Computed values

According to r2SCAN ΔSCF on r2SCAN+rVV10 geometries, a surface Ru atom (bonded to 9 Ru, and to Cl of the adsorbate; 1.2 Å below the adsorbate-free surface's top heavy atom; one of 3 alike) beside reacted WOCl4 (split into Cl3OW (on O and Ru) and Cl (on Ru)) on Ru(0001), with a quarter layer of O in hcp hollows (2×2) (coverage 0.99 per nm²) (remark: its lab check passed, but had no case like this; other products may be lower) has an E_B(Ru 3d5/2) (E_F = 0, calibrated to one experimental line) of 279.65 eV, a Ru 3d5/2 chemical shift referenced to the substrate's own Ru 3d5/2 line of -0.34 eV, an initial-state contribution to the Ru 3d5/2 core-level shift relative to the substrate peak of -0.32 eV and a relaxation contribution to the Ru 3d5/2 chemical shift with respect to the substrate peak of -0.02 eV.